Computed values

[r2SCAN meta-GGA] monoclinic PdSnTe4 (space group #10), neutral Sn self-interstitial, 24-atom cell, from the pure elements: energy of formation = 1.08 eV
[r²SCAN-L] tetragonal TaRh2Ni (space group #123), neutral H in an interstitial position, 32-atom cell, from the pure elements (remark: doubtful: it includes the strain energy of another functional's geometry): energy of formation = -0.01 eV
[r2SCAN meta-GGA] monoclinic SnSSe (space group #5), neutral Sn antisite on the Se site, 36-atom cell, from the pure elements (remark: doubtful: it includes the strain energy of another functional's geometry): energy of formation = 1.24 eV
[SevenNet-l3i5 (machine-learned potential)] Mg2Au4Sn (space group C2/m), neutral Sn vacancy, 42-atom cell, from the pure elements: energy of formation = 0.54 eV
[r²SCAN+D3(BJ)-ATM] orthorhombic ZrAu3 (space group #59), neutral Au self-interstitial, 32-atom cell, Zr-rich (remark: doubtful: it includes the strain energy of another functional's geometry): energy of formation = 4.43 eV
[r2SCAN meta-GGA] rhombohedral Ti5Al2CN2 (space group #166), neutral missing C atom, 40-atom cell, from the pure elements: energy of formation = 3.18 eV
[rev-vdW-DF2] trigonal ZrSnS2Te2 (space group #164), neutral missing S atom, 24-atom cell, from the pure elements: energy of formation = 3.75 eV
[r2SCAN meta-GGA] La2TiIr4Ge3 (space group P-4m2), neutral Ir interstitial, 30-atom cell, from the pure elements: energy of formation = 2.20 eV
[GGA-PBEsol] Zr2VSe6, neutral vanadium antisite on the Zr site in a sheet, 36-atom cell, from the pure elements: energy of formation = 1.92 eV
[r2SCAN meta-GGA] rhombohedral ordered Hg0.5Zn0.5Se0.75Te0.25 (space group #160), neutral missing Zn atom (site 1 of 2), 32-atom cell, from the pure elements (remark: doubtful): energy of formation = 2.52 eV
[HSE06 hybrid DFT] tetragonal SrRhGa3 (space group #107), neutral missing Ga atom (5-fold site), 25-atom cell, from the pure elements (remark: doubtful: it includes the strain energy of another functional's geometry): energy of formation = 1.46 eV
[GGA-PBEsol] triclinic MoCuAl10 (space group #2), neutral B in an interstitial position, 36-atom cell, from the pure elements: energy of formation = 0.90 eV